DFT results

## NbPt2Al (P4/mmm, tetragonal)
LDA results
average DOS within approximately ±0.2 eV of the Fermi level: 0.636 states/eV per atom
⟨v_F⟩: 4.216 10⁵ m/s

## magnesium tin nitride (Pna2_1, orthorhombic)
r2SCAN results
largest normal-mode wavenumber at the simulation cell's Brillouin-zone center: 671.1 cm-1